Simulation summary

Crystal, Symmetry, Theory, Remark, Result
C1 O1 Sn6, P312, PBE, -, density of states within about 0.2 eV of the Fermi level 0.498 states/eV per atom
Cd6Se5Te, R3, bond-order (force field), without LO-TO splitting, top optical phonon 225 cm-1